Simulation summary

formula & space group & system & functional & result \\
\hline
manganese aluminum (MnAl) & - & (100) film, roughly 8 angstroms thick, using the ordered phase's crystallographic axes, outermost aluminum atoms replaced by indium & PBEsol+DMFT & largest lasting moment of a d shell in the paramagnet 2.879 μB; largest instantaneous moment of a d shell 3.193 μB \\
(110)-oriented Fe3Co2 surface & P4/mmm, no. 123 & 5.9-Å-thick slab & PBEsol+DMFT & largest lasting moment of a d shell in the paramagnet 2.629 μB; largest instantaneous moment of a d shell 2.812 μB \\
Rh2Ni3 & R-3m, no. 166 & - & PBEsol+DMFT & largest lasting moment of a d shell in the paramagnet 0.310 μB; largest instantaneous moment of a d shell 1.288 μB; mass enhancement of the quasiparticles 1.792 \\
(001)-oriented VPd2NiGe2 surface & P-4m2, no. 115 & 6.6-Å-thick slab & PBEsol+DMFT & largest lasting moment of a d shell in the paramagnet 1.470 μB; largest instantaneous moment of a d shell 2.302 μB \\
(100)-oriented V7Rh surface & I4/mmm, no. 139 & 4.2-Å-thick slab & PBEsol+DMFT & largest lasting moment of a d shell in the paramagnet 0.503 μB; largest instantaneous moment of a d shell 2.039 μB; mass enhancement of the quasiparticles 1.430 \\
AgCu3Ni2Sn2 & R-3m, no. 166 & - & PBEsol+DMFT & largest lasting moment of a d shell in the paramagnet 0.039 μB; largest instantaneous moment of a d shell 0.914 μB; mass enhancement of the quasiparticles 1.154 \\
Ba2MnSi3 & Fmmm, no. 69 & - & PBEsol+DMFT & largest lasting moment of a d shell in the paramagnet 3.633 μB; largest instantaneous moment of a d shell 3.728 μB \\
Ti3Mo2Co & P4/mmm, no. 123 & - & PBEsol+DMFT & largest lasting moment of a d shell in the paramagnet 0.266 μB; largest instantaneous moment of a d shell 1.775 μB \\
HfVMn4 & F-43m, no. 216 & neutral vanadium monovacancy (v(V)), supercell of 24 atoms & PBEsol+DMFT & largest lasting moment of a d shell in the paramagnet 1.228 μB; largest instantaneous moment of a d shell 2.396 μB \\
TiTaN & P4/nmm, no. 129 & - & PBEsol+DMFT & largest lasting moment of a d shell in the paramagnet 0.053 μB; largest instantaneous moment of a d shell 1.455 μB; mass enhancement of the quasiparticles 1.062 \\
Mn2CoSn & F-43m & - & PBEsol+DMFT & largest lasting moment of a d shell in the paramagnet 3.560 μB; largest instantaneous moment of a d shell 3.709 μB \\
alpha-iron & - & - & PBEsol+DMFT & largest lasting moment of a d shell in the paramagnet 1.921 μB; largest instantaneous moment of a d shell 2.429 μB \\